[DFT (r2SCAN)] α-quartz GeO2 (P3121), H–vacancy complex (H_i–V_O), charge +1, C1 symmetry, local vibrational mode: the 3rd highest of 4, a bend or wag of H across its bond to O, in a phonon gap: fraction of the mode's kinetic energy localized on the defect's H atom = 0.78, kinetic energy distribution (KED) fraction for one oxygen atom in the vicinity of the defect = 0.11, mode kinetic energy fraction on O at 1.00 Å from the defect's H = 0.05, vibration angle of the defect's H atom with respect to the c-axis = 39 deg
[DFT (r2SCAN)] 4H-SiC (P63mc), B on C's site next to vanadium (V, which isn't a vacancy) on Si's site, 4H polytype, charge 0, on the C site with 4 Si at 1.89 Å and the Si site with 4 C at 1.88 to 1.89 Å, atom: B with 1 V at 1.94 Å and 3 Si at 1.95 Å, part of the defect: net Bader charge on B in the ground state = -2.02 e